DFT results

Formula	Symmetry	System	measured	Theory	Result
Cd5S3Se2	R3m	-	-	HSEsol	computed smallest direct gap 1.584 eV
NaCsGeH6	F-43m	-	-	HSE06@PBE	computed band gap 1.72 eV
Ti4CN3	Cmmm	uniaxial [001] strain of +2.4%	-	MACE-MPA-0 (machine-learned potential)	volume 9.8 Å³ per atom
cubic gallium(III) arsenide	-	-	bulk modulus 75 GPa (cubic)	PBEsol	bulk modulus 69 GPa